compound & symmetry & functional & relative energy of the rock-salt structure [meV per atom] \\
\hline
zinc-blende gallium antimonide & - & r2SCAN+rVV10 & 252 \\
MgTe & F-43m & DFT (r2SCAN) & 71 \\
BaO & P63/mmc & r2SCAN+rVV10 & -69 \\
wurtzite lithium bromide & - & DFT (r2SCAN) & 7 \\